## Al₂GeO₆Sr (space group No. 2)
r²SCAN results
density: 4.46 g/cm³
energy above competing phases: 22 meV/atom
cohesive energy: 5.88 eV/atom

## alpha-zirconium phosphite
r²SCAN results
density: 2.89 g/cm³
energy above competing phases: -15 meV/atom
cohesive energy: 5.42 eV/atom

## hafnium orthosilicate (space group No. 141)
LDA results
density: 7.13 g/cm³
experiment: density 6.97 g/cm³ (hafnon (zircon type))

## PPb₂Pt₆ (space group No. 139)
r²SCAN results
density: 16.60 g/cm³
energy above competing phases: 23 meV/atom
cohesive energy: 5.08 eV/atom
states at Fermi level: 0.34 per eV per atom

## copper(I) tetrathiophosphate (space group No. 215)
r²SCAN+rVV10 results
density: 4.28 g/cm³
energy above competing phases: 40 meV/atom
cohesive energy: 3.87 eV/atom

## PrNiSi (space group I41md)
r²SCAN results
density: 6.37 g/cm³
energy above competing phases: -12 meV/atom
states at Fermi level: 0.78 per eV per atom

## AcRu₂ (space group No. 194)
GGA-PBE results
density: 11.74 g/cm³
cohesive energy: 5.66 eV/atom
states at Fermi level: 1.13 per eV per atom

## Rb2Sn2O3 (space group C2/m)
r²SCAN results
density: 4.64 g/cm³
cohesive energy: 3.93 eV/atom

## La2MgO4 (space group Cmce)
r²SCAN results
density: 6.32 g/cm³
energy above competing phases: 35 meV/atom
cohesive energy: 6.44 eV/atom

## C16 Zr2Ni (space group I4/mcm)
r²SCAN results
density: 7.29 g/cm³
energy above competing phases: -1 meV/atom
cohesive energy: 5.65 eV/atom
states at Fermi level: 0.94 per eV per atom
experiment: density 7.234 g/cm³ (single crystal, 293 K)

## ThSnF8 (space group Pmm2)
r²SCAN+rVV10 results
density: 5.54 g/cm³
energy above competing phases: 87 meV/atom
cohesive energy: 5.17 eV/atom

## Lu₂NaOs (space group No. 225)
r²SCAN+rVV10 results
density: 11.47 g/cm³
energy above competing phases: 254 meV/atom
cohesive energy: 4.71 eV/atom
states at Fermi level: 0.84 per eV per atom

## AcCu (space group Pnma)
r²SCAN results
density: 8.71 g/cm³
energy above competing phases: 15 meV/atom
cohesive energy: 3.84 eV/atom
states at Fermi level: 0.63 per eV per atom

## YLF (lithium yttrium fluoride)
rVV10 results
density: 3.91 g/cm³
experiment: density 3.99 g/cm³ (scheelite)

## Ra2BaZrO5 (space group Ima2)
r²SCAN results
density: 7.09 g/cm³
energy above competing phases: 120 meV/atom
cohesive energy: 5.80 eV/atom

## NiSiZr (space group No. 62)
r²SCAN results
density: 6.63 g/cm³
cohesive energy: 5.94 eV/atom
states at Fermi level: 0.158 per eV per atom